Calculated properties

| compound | symmetry | functional | remark | heat of formation [eV per atom] |
|---|---|---|---|---|
| trigonal GeBiSb₃S₇ | P3m1 | DFT-LDA | - | -0.36 |
| Pb3ZrHf2O9 | P4/mmm | SevenNet-l3i5 (machine-learned potential) | - | -2.49 |
| trigonal tantalum tungsten chromium nitride (TaWCrN₃) | P3m1 | DFT-LDA | doubtful: it includes the strain energy of another functional's geometry | -0.88 |
| Ti3Al5 | Pmmm | SCAN | doubtful: it includes the strain energy of another functional's geometry | -0.45 |
| monoclinic strontium vanadium oxide (SrV₄O₇) | C2/c | PBE+U | - | -2.56 |
| trigonal tantalum tungsten molybdenum sulfide (TaW₂MoS₈) | P3m1 | DFT-LDA | doubtful: it includes the strain energy of another functional's geometry | -1.07 |
| tetragonal Fe₃Co₂Ni intermetallic | P4/mmm | DFT (PBE) | - | -0.02 |
| rhombohedral titanium oxide (Ti₈O₁₃) | R3̄ | AM05 | doubtful: it includes the strain energy of another functional's geometry | -2.94 |
| monoclinic Co₃Pd intermetallic | C2/m | DFT (PBEsol) | doubtful: it includes the strain energy of another functional's geometry | 0.10 |
| orthorhombic PbGeC₁₄ | Imm2 | DFT (PBE) | - | 1.16 |
| orthorhombic perovskite SnCdO₃ | - | PBE+D3(BJ) | - | -1.33 |
| SnSi5C6 | P3m1 | DFT (PBEsol) | - | -0.01 |